With PBEsol on HSE06 geometries, we obtain for the (Vac_N–Sc_Al) defect complex in w-AlN (charge -2, spin 1/2, about C1 symmetry, nucleus: Al with 3 N at 1.95 to 1.97 Å, 2.81 Å from the atom with the most spin) (remark: the isotropic part lacks core polarization) an isotropic component of the aluminum-27 hyperfine interaction of 164 MHz and a ²⁷Al dipolar hyperfine coupling b (A∥ = a_iso + 2b) of 11.1 MHz.
Calculations on Rh on Al's site in alpha-Al2O3 in R-3c (charge -3, spin 1/2, about C1 symmetry, nucleus: Al with 3 O at 1.78 Å, 2.29 Å from the atom with the most spin) with DFT-HSE06 (remark: this charge is never the stable one; the isotropic part lacks core polarization) yield an isotropic component of the aluminum-27 hyperfine interaction of -56.0 MHz and a ²⁷Al dipolar hyperfine coupling b (A∥ = a_iso + 2b) of -1.53 MHz.